DFT (PBEsol) gives the (110) surface of WMo2Tc3Al (P4/mmm) a surface energy σ of 2.94 J/m^2. r2SCAN meta-GGA gives hexagonal CaCuZn4 (P-6m2) an intrinsic resistivity at 300 K of 16.0 μΩ cm. r2SCAN meta-GGA gives tetragonal Y2BiO2 (I4/mmm) a modulus of elasticity in shear of 36 GPa and a Young's modulus of elasticity of 94 GPa. the Boltzmann equation for a metal (on r2SCAN's electron-phonon coupling, with PBEsol's spin-orbit correction) predicts that orthorhombic Lu3Ge2Si2 (Immm) (spin-orbit: if heavy) has a ρph(300 K) from r2SCAN with any SOC correction of 34.84 μΩ cm, a lowest principal value of ρe-ph at room temperature from r2SCAN with any correction for spin-orbit interaction of 22.51 μΩ cm, a r2SCAN electrical resistivity anisotropy ratio (max/min, including any SOC correction) of 2.69, an electronic mean free path ℓ at room temperature from r²SCAN, with any spin–orbit coupling correction included of 8.6 nm, a Drude scattering time τ at room temperature of 13.1 fs and a ρ(300 K) for 8 nm × 8 nm wire (r2SCAN, SOC-corrected where applicable) of 40.6 μΩ cm. G0W0 from r2SCAN predicts that tetragonal KScSi (P4/nmm) has an onset energy of fast electron-initiated impact ionization (G0W0) of 3 eV, a calculated G₀W₀ QP energy gap taken as input to the ionization rates of 1.43 eV, a hole energy at the onset of rapid impact ionization from G₀W₀ of 1.8 eV and a G0W0 quasiparticle lifetime of electrons 15 eV above the conduction band minimum of 0.29 fs. AMSET without the carriers' screening of phonons (r2SCAN's bands fitted to HSE06's, with spin-orbit coupling) gives tetragonal SrCu2SiTe4 (I-42m) (temperature: 600, bands: hse06, carriers: electrons, doping: 19) a Seebeck coefficient calculated with AMSET at 600 K and an electron concentration of 10¹⁹ cm⁻³ of -274 μV/K, a maximum n-type power factor at 600 K (AMSET) of 6.4 μW/(cm K²), a maximum n-type power factor along the best axis at 600 K (AMSET) of 7.0 μW/(cm K²), an n-type power factor anisotropy at 600 K (AMSET, best-axis peak over worst-axis value at the same doping) of 1.1 and a peak n-type ZT at 600 K with an assumed lattice thermal conductivity of 0.30. r2SCAN+rVV10 predicts that tetragonal La4As3(112) surface (I4/mmm) has a surface energy σ of 0.88 J/m^2. r2SCAN meta-GGA predicts that tetragonal Zr2Sn (I4/mcm) has a mass density of 7.28 g cm⁻³, an energy above the lowest-energy combination of other phases of 61 meV/atom, an E_coh per atom of 5.38 eV atom⁻¹ and a Fermi-level density of states of 0.43 per eV per atom.